We ran r2SCAN on an O atom (bonded to 1 In and 3 Zn; 3.78 Å from the defect) at an O vacancy holding one H (charge -1; as H on metal; the missing O was bonded to 1 In and 3 Zn; nearest metals Zn at 1.9 Å, Zn at 2.1 Å, In at 2.3 Å, Zn at 2.4 Å and Zn at 2.8 Å) in amorphous In-Zn oxide (In:Zn = 1:2) (remark: not checked against measurements; a learned potential made the glass; it may ionize in a larger cell; metals trap two of the electrons, and in HSE06 such forms are almost never as stable as charge +1; without the cell's charged background, about 0.2 eV higher per unit of positive charge; with the core hole its sign may differ) and found that its initial-state O 1s binding-energy shift (relative to its element's mean in the defect-free film) is -0.30 eV and its initial-state O 1s binding-energy shift (relative to the same atom without the defect) is -0.36 eV.